Simulation summary

r2SCAN+rVV10 predicts that the band of the symmetric Si-H stretch of SiH3 bonded to Si (one mode per cell) at the reacting site after the step SiH4(g) → SiH3* + H* (at two neighbouring top atoms (bare Si and bare Si)) on Si(111) slab with H atoms on the remaining surface sites (1.2 nm² cell) (remark: not checked against measurements; this method's intensities are noisy on Si and Ge, and weak ones by twofold or more; the product may have lower forms) has an infrared intensity per cell for polarization perpendicular to the surface of 21 km/mol.